Computed values

crystal, space group, theory, remark, ΔHf [eV atom⁻¹]
Au₂AgCsSe₂, No. 12, LAK, doubtful: it includes the strain energy of another functional's geometry, -0.65
Pt₂PdTi₃Si₃, No. 156, MACE-MPA-0 (machine-learned potential), -, -0.41
TaSr₄SbN₂O₆, No. 38, PBEsol, -, -2.30
WNb₃SeTe₇, No. 160, vdW-DF-cx, doubtful: it includes the strain energy of another functional's geometry, -0.34
PdZrSi₃, No. 10, PBEsol, -, -0.61
TiWS₂Se₂, No. 156, LAK, doubtful: it includes the strain energy of another functional's geometry, -0.86
V₃Cr, No. 129, RPA@r2SCAN, doubtful: it includes the strain energy of another functional's geometry, 0.00
BeNaP, No. 194, r²SCAN, -, -0.59
TlCdSbS, No. 160, HSE06, doubtful: it includes the strain energy of another functional's geometry, -0.21
HfCrAu6, P4/mmm, WC, not the ground state; doubtful: it includes the strain energy of another functional's geometry, -0.09
MnCo3, P-6m2, LDA, doubtful: it includes the strain energy of another functional's geometry, -0.02
Rh₃CoAs₄P₄, No. 1, PBEsol, -, -0.60